Computed values

L10 MnGa was studied in r2SCAN, where its density equals 7.33 g/cm³, its cohesive energy equals 3.27 eV/atom and its states at Fermi level equals 0.331 per eV per atom. ZnIn2SnSb4 in I-4 was studied in r2SCAN+rVV10, where its density equals 5.70 g/cm³, its energy above competing phases equals 4 meV/atom and its cohesive energy equals 2.84 eV/atom. CdZnO2 in I-42d was studied in r2SCAN, where its density equals 6.30 g/cm³, its energy above competing phases equals 56 meV/atom and its cohesive energy equals 3.45 eV/atom. Within r2SCAN+rVV10, orthorhombic BiSbSe3 is found to have a density of 6.73 g/cm³, an energy above competing phases of 5 meV/atom and a cohesive energy of 3.05 eV/atom.